With r²SCAN ΔSCF, we obtain for Na_i-Al_Si in silicon-I (charge 0, atom: Al with 4 Si at 2.36 to 2.51 Å and 1 Na at 2.53 Å, part of the defect) (remark: such values missed their lab check, which had only other elements; one k-point can split like atoms by about 0.3 eV) an Al 2p binding energy minus that of aluminum substituting for silicon in charge state -1 of 0.62 eV, an initial-state Al 2p binding-energy shift with respect to the Al_Si defect with charge -1 of 0.64 eV and a core-hole screening contribution to the Al 2p binding-energy shift with respect to substitutional Al_Si with charge -1 of -0.02 eV.
Calculations on an Al atom (bonded to 8 Ti at 2.79 to 3.01 Å and 1 Hf at 3.12 Å; in the electrode's outer plane) in a stack of monoclinic HfO2(001) between Ti3AlC(001) electrodes with PBEsol ΔSCF on r²SCAN geometries (remark: atoms' shifts narrowly missed their lab check; one small model of the interface; the stack's own moments are left out; the frozen core made Al's shifts 12% off in test molecules) yield an Al 2p CLS vs. mean BE inside the electrode of 0.02 eV, an Al 2p BE shift due to initial-state effects, relative to the average BE inside the electrode of 0.11 eV and a total minus initial-state Al 2p core-level shift, both referenced to the mean line inside the electrode of -0.09 eV.
Calculations on C on As's site in zinc-blende AlAs (space group F-43m) (charge -1, atom: Al with 1 C at 2.01 Å and 3 As at 2.53 Å, 2.0 Å from the defect) with r²SCAN ΔSCF (remark: such values missed their lab check, which had only other elements) yield an Al 2p BE shift vs. pristine crystal of -0.28 eV, an initial-state contribution to the Al 2p core-level shift relative to the perfect crystal of -0.38 eV and a core-hole screening component of the aluminum 2p XPS chemical shift vs. the defect-free crystal of 0.10 eV.
Calculations on an Al atom (bonded to 3 N at 1.86 Å; 2.0 Å from the defect's centre; 6.0 Å into the Al0.25Ga0.75N from the interface at the Ga face (0001) of Al0.25Ga0.75N) at an N vacancy (charge +1; 6.1 Å into the Al0.25Ga0.75N from the interface at the N face (000-1) of Al0.25Ga0.75N) in a stack of Al0.25Ga0.75N(0001) with an overlayer of Al2O3 with r²SCAN ΔSCF on HSE06 geometries (remark: atoms' shifts narrowly missed their lab check; one small model of the interface; the glass has partly ordered; the frozen core made Al's shifts 12% off in test molecules) yield a XPS binding-energy shift of Al 2p from the same atom's defect-free value of 0.78 eV.
Calculations on an Al atom (bonded to 5 O at 1.81 to 1.94 Å; 5.9 Å into the amorphous Al2O3 from the interface at the C face (000-1) of 4H-SiC) in a stack of Al2O3 on (0001) 4H-SiC with r²SCAN ΔSCF on HSE06 geometries (remark: atoms' shifts narrowly missed their lab check; one small model of the interface; the frozen core made Al's shifts 12% off in test molecules) yield an Al 2p BE shift (reference: mean peak position inside the amorphous Al2O3 film) of 0.00 eV.
With PBEsol ΔSCF on HSE06 geometries, we obtain for an Al atom (bonded to 4 O at 1.74 to 1.81 Å; 3.0 Å from the defect's centre; 1.3 Å into the amorphous Al2O3 from the interface) at an O vacancy (charge +2; 2.0 Å into the amorphous Al2O3 from the interface) in a stack of amorphous Al2O3 film on amorphous InGaZnO4 (remark: atoms' shifts narrowly missed their lab check; one small model of the interface; includes a wider rearrangement of the stack; the frozen core made Al's shifts 12% off in test molecules; not converged with the cell's size) a XPS binding-energy shift of Al 2p from the same atom's defect-free value of 0.58 eV and an initial-state contribution to the Al 2p core-level shift relative to the same atom without the defect of 0.59 eV.
With HSE06 ΔSCF, we obtain for an Al atom (bonded to 4 As at 2.45 to 2.46 Å; 0.7 Å into the AlAs from the interface) in a stack of fully strained AlAs epilayer on GaAs(001) (remark: atoms' shifts narrowly missed their lab check; one small model of the interface; the frozen core made Al's shifts 12% off in test molecules) an Al 2p binding energy shift relative to the average inside the AlAs layer of -0.08 eV.
Calculations on Al on Ge's site next to N on Ge's site in diamond-cubic Ge (space group Fd-3m) (at the measured lattice, charge 0, atom: Al with 1 N at 2.01 Å and 3 Ge at 2.51 to 2.52 Å, part of the defect) with PBEsol ΔSCF on r²SCAN geometries (remark: such values missed their lab check, which had only other elements; one k-point can split like atoms by about 0.3 eV; less sure, as charge may have moved towards the hole) yield an Al 2p binding energy minus that of aluminum substituting for germanium in charge state -1 of 1.08 eV.
Calculations on Si on Al's site next to interstitial N in wurtzite AlN (space group P63mc) (charge 0, atom: Al with 5 N at 1.91 to 2.05 Å, 2.0 Å from the defect) with r²SCAN ΔSCF (remark: such values missed their lab check, which had only other elements) yield an Al 2p BE shift vs. pristine crystal of 0.16 eV, an initial-state contribution to the Al 2p core-level shift relative to the perfect crystal of 0.23 eV and a core-hole screening component of the aluminum 2p XPS chemical shift vs. the defect-free crystal of -0.07 eV.
With r²SCAN ΔSCF, we obtain for N_O in α-aluminum oxide (space group R-3c, no. 167) (charge +3, atom: Al with 5 O at 1.77 to 2.02 Å and 1 N at 2.09 Å, 2.1 Å from the defect) (remark: such values missed their lab check, which had only other elements) an Al 2p BE shift vs. pristine crystal of 1.59 eV, an initial-state contribution to the Al 2p core-level shift relative to the perfect crystal of 1.64 eV and a core-hole screening component of the aluminum 2p XPS chemical shift vs. the defect-free crystal of -0.05 eV.
With PBEsol ΔSCF on r²SCAN geometries, we obtain for an Al atom (bonded to 1 H at 1.68 Å and 3 O at 1.74 to 1.80 Å; bonded to the added H; 2.8 Å into the amorphous Al2O3 from the electrode's outer plane) at H on O's site (1.8 Å into the amorphous Al2O3 from the electrode's outer plane) in a stack of amorphous Al2O3 between TiN(001) electrodes with 5.2 more O per nm² (remark: atoms' shifts narrowly missed their lab check; one small model of the interface; the stack has a lower, rebuilt form; the shift's zero is unsure by a few tenths of an eV; the frozen core made Al's shifts 12% off in test molecules) an Al 2p core-level shift relative to the mean binding energy 3 to 5.5 Å from the metal in defect-free amorphous Al2O3 of -0.10 eV, an Al 2p core-level shift in the initial-state approximation, referenced to the average over sites 3–5.5 Å from the metal in defect-free a-Al2O3 of 0.18 eV and a screening part of the Al 2p XPS chemical shift, measured from the mean line position 3–5.5 Å away from the metal in amorphous Al2O3 with the defect absent of -0.28 eV.
With HSE06 ΔSCF on HSE06+D3(BJ) geometries, we obtain for an Al atom (bonded to 4 O at 1.75 to 1.88 Å and 1 Sn at 2.97 Å; 0.8 Å into the amorphous Al2O3 from the interface) in a stack of a-Al2O3 on SnO(001) (remark: atoms' shifts narrowly missed their lab check; one small model of the interface; the frozen core made Al's shifts 12% off in test molecules) an Al 2p BE shift (reference: mean peak position inside the amorphous Al2O3 film) of -0.84 eV.
Calculations on an Al atom (bonded to 5 O at 1.83 to 1.95 Å; 4.4 Å from the defect's centre; 1.0 Å into the amorphous Al2O3 from the interface) at interstitial H (charge +1; 2.2 Å into the amorphous Al2O3 from the interface) in a stack of amorphous ZrO2 film on amorphous Al2O3 with r²SCAN ΔSCF on HSE06 geometries (remark: atoms' shifts narrowly missed their lab check; one small model of the interface; includes a wider rearrangement of the stack; the frozen core made Al's shifts 12% off in test molecules) yield an Al 2p chemical shift from the average binding energy in the bulk-like region of the amorphous Al2O3 in the absence of the defect of 0.39 eV.
With r²SCAN ΔSCF on HSE06 geometries, we obtain for an Al atom (bonded to 5 O at 1.72 to 2.21 Å; 1.9 Å into the amorphous Al2SiO5 from the interface at the Ga face (0001) of GaN) in a stack of GaN(0001) with an overlayer of Al2SiO5 (remark: atoms' shifts narrowly missed their lab check; one small model of the interface; the frozen core made Al's shifts 12% off in test molecules) an Al 2p BE shift (reference: mean peak position inside the amorphous Al2SiO5 film) of -0.44 eV.
With PBEsol ΔSCF on r²SCAN geometries, we obtain for V_O-Al_Ti in anatase titanium dioxide (charge +1, atom: Al with 5 O at 1.77 to 1.86 Å, part of the defect) (remark: such values missed their lab check, which had only other elements; HSE06 may give another structure) an Al 2p binding energy minus that of aluminum substituting for titanium in charge state -1 of 0.07 eV.
With r²SCAN ΔSCF, we obtain for H_i-Al_Ga in monoclinic gallium(III) oxide (charge +1, on the Ga site with 6 O at 1.94 to 2.08 Å, atom: Al with 6 O at 1.87 to 1.98 Å, part of the defect) (remark: such values missed their lab check, which had only other elements) an Al 2p binding energy minus that of aluminum substituting for gallium in charge state 0 of 0.36 eV, an initial-state Al 2p binding-energy shift with respect to the Al_Ga defect with charge 0 of 0.36 eV and a core-hole screening contribution to the Al 2p binding-energy shift with respect to substitutional Al_Ga with charge 0 of 0.00 eV.